DFT results

crystal	case	functional	remark	result
double-layer WSSe with AbA BcB stacking order and S-terminated outer surfaces (planes S, W, Se, Se, W, S)	P⊥ = 4 GPa, sites bottom → top, anions uppercase	r²SCAN+rVV10	not checked against measurements	interlayer spacing between the facing atomic planes 2.969 Å; electrostatic potential step (vacuum above minus below) -76.2 mV; interlayer shear mode of rigid layers 22.9 cm-1; interlayer breathing mode of rigid layers 42.0 cm-1; splitting of the top two valence bands at K 100 meV; mean electrostatic potential at the upper layer's atoms minus the lower's -73.3 mV
bilayer of GaSe-type Ga2SSe (S-Ga-Ga-Se from the bottom) in AbbA BaaB stacking	site letters run upward through the stack, cations lowercase and anions uppercase	r²SCAN+rVV10	-	interlayer spacing between the facing atomic planes 3.274 Å; interlayer shear mode of rigid layers 13.8 cm-1; interlayer breathing mode of rigid layers 27.4 cm-1
AbbA BccB stacking configuration of a parallel GaSe bilayer	anion sites in capitals, lowest plane first, at a biaxial strain of -2%	rev-vdW-DF2	not checked against measurements; sensitive to the choice of valence shells	interlayer spacing between the facing atomic planes 3.249 Å
a parallel bilayer of CdI2-type PbCl2 in AbC AbC stacking	sites lettered from the bottom, anions in capitals	DFT (LDA)	not checked against measurements	interlayer spacing between the facing atomic planes 2.559 Å; interlayer shear mode of rigid layers 17.4 cm-1; interlayer breathing mode of rigid layers 26.7 cm-1